Computed values

YAuO2 (space group R-3m) was studied in DFT-r2SCAN (remark: doubtful: two programs disagree under PBEsol), where its RI at 193 nm equals 2.038.
Within DFT-PBEsol, LaSeCl (space group F-43m) is found to have a RI at 193 nm of 1.984, an extinction coefficient at 193 nm of 1.625, a long-wavelength index of refraction (isotropic average) of 2.421 and a linear birefringence (e-ray index minus o-ray index) of 0.000.
Within DFT-r2SCAN, PtAl (space group P4/nmm) (remark: doubtful: two programs disagree under PBEsol) is found to have a RI at 193 nm of 1.907.
Within DFT-PBEsol, SrHgF4 (space group P4/mmm) is found to have a RI at 193 nm of 1.518, an extinction coefficient at 193 nm of 0.728, a long-wavelength index of refraction (isotropic average) of 1.706 and a linear birefringence (e-ray index minus o-ray index) of -0.039.
Within DFT-PBEsol, RbAuO2 (space group C2/m) is found to have a RI at 193 nm of 1.725, an extinction coefficient at 193 nm of 0.955 and a long-wavelength index of refraction (isotropic average) of 2.055.